DFT results

| formula | symmetry | case | method | remark | result |
|---|---|---|---|---|---|
| SnGa2O4 | Ama2 | strained +6.75% in shear between [001] and [100] | PET-OMat-S+D3(BJ) (machine-learned potential) | - | energy relative to the unstrained cell 7.470 meV/atom; shear stress 2.356 GPa |
| rock-salt germanium carbide | - | - | GFN1-xTB (tight binding) | - | volume 10.6 Å³/atom |
| Pb2ZrTiO6 | P4/mmm | - | LDA | doubtful: it includes the strain energy of another functional's geometry | formation energy -2.64 eV/atom |
| RuCo2Ni2Si10 | R-3m | (0001) in-plane biaxial strain of -1% | PBEsol | - | calculated band gap 0.00 eV |
| In2GaAl2P5 | Cm | +2.25% biaxial strain in the (100) plane | GLLB-SC | - | calculated smallest direct gap 2.575 eV |
| tetragonal titanium dihydride | - | +1.6% (001) biaxial strain, out-of-plane dimension fixed | vdW-DF2 | - | lowest optical phonon at the zone centre (negative if imaginary) 908.3 cm⁻¹ |
| GaAl2AsSb2 | Imm2 | under an applied pressure of 6 GPa | MACE-MPA-0 (machine-learned potential) | without LO-TO splitting | highest zone-center phonon 366 cm-1 |
| AlPN2 | - | two-dimensional (2D) nanosheet, in-plane εxx = εyy = +1.6% | PBE | - | electron effective mass 0.29 m_e |